Calculated properties

compound  case  method  remark  result
T-phase (P42/nmc) ZrO2 (112) film with 8 layers of metal ions and vacuum on both sides  orientation referred to a 3.6 Å × 3.6 Å × 5.2 Å cell, in-plane strain εxx = εyy = +3%, uncovered faces  HSE06 on r2SCAN+rVV10 geometries  this method missed its lab check; it may have no barrier to the lower form; only metastable; the k-mesh can miss a band edge  ionisation energy I from bulk Ev (mean of top and bottom faces) 6.74 eV
anatase TiO2 with 1 La for Ti and 1 interstitial Li in 8 formula units  lowest arrangement found, stress-free, space group P1, the ideal anatase cell's axes a ≤ b  LDA  the same calculation in PBEsol on the r2SCAN+rVV10 structure missed its lab check  optical dielectric constant ε_opt (E ∥ a) 6.06; electronic dielectric constant ε∞ along b 6.02; high-frequency relative permittivity parallel to the c axis 5.59
reaction Ru(chd)(CO)3* → Ru(chd)(CO)2* + CO* on Al-terminated RuAl(100)  chd: 1,3-cyclohexadiene  RPBE//rev-vdW-DF2  DFT didn't follow the whole path  apparent activation energy relative to the gas-phase reactant 0.92 eV
bare Cu(111)  reaction RuCp2 → C10H9Ru* + H* (by C-H scission; RuCp2 = bis(cyclopentadienyl)ruthenium) at a full inhibitor layer of 3-hexyne (bound by hexyne → C6H9* + ½ H2; 2.7 per nm²), less one molecule per cell,, 1.48 nm² cell, gas at 10 Pa  transition-state theory on optB88-vdW//r2SCAN+rVV10  not checked against measurements; an unconfirmed saddle; the inhibitors move aside, over an unknown barrier; with estimated vibrations  activation energy of the reaction from the adsorbed state, from the local Arrhenius slope at 250 °C 1.38 eV; log10 of the rate constant from the adsorbed state in s⁻¹ at 250 °C -0.6; log10 of the rate constant of the reverse reaction in s⁻¹ at 250 °C 5.2; log10 of the reaction probability per surface collision at 250 °C -8.4